Compound; Case; Theory; Remark; Standard Gibbs free energy change at 25 °C [kJ/mol]
aqueous conversion of [Bi(CH3N5)(OH)2(H2O)3]⁺ (distorted octahedral, singlet, ligand bound by 1 ring N, protonated at ring N) to [Bi(CH3N5)(OH)2(H2O)2]⁺ (square pyramidal, singlet, ligand bound by 1 ring N, protonated at ring N); "balanced by liquid water; ligand, in any protonation state: 5-aminotetrazolate"; r2SCAN-D4/SMD//B3LYP-D4 with no outer waters; not checked against measurements; -11.5
aqueous conversion of [CeO(C2H5NO2)(H2O)5]²⁺ (pentagonal bipyramidal, singlet, ligand bound by 1 carboxyl O, protonated at amine N) to [Ce(C2H5NO2)(OH)2(H2O)4]²⁺ (dodecahedral, singlet, ligand bound by 2 carboxyl O, protonated at amine N); "balanced by liquid water; ligand, in any protonation state: glycinate"; LC-ωPBE-D3(BJ)/SMD//B3LYP-D4 with no outer waters; not checked against measurements; 29.5
aqueous conversion of [Hf(HPO4)2(OH)(H2O)2]⁻ (pentagonal bipyramidal, singlet, ligand bound by 4 phosphoryl O, protonated at phosphoryl O ×2) to [Hf(HPO4)(H2PO4)(OH)2(H2O)3]⁻ (pentagonal bipyramidal, singlet, ligand bound by 2 phosphoryl O, protonated at phosphoryl O ×3); "balanced by liquid water; ligand, in any protonation state: phosphate"; PBE0-D3(BJ)/SMD//B3LYP-D4 with no outer waters; not checked against measurements; 13.7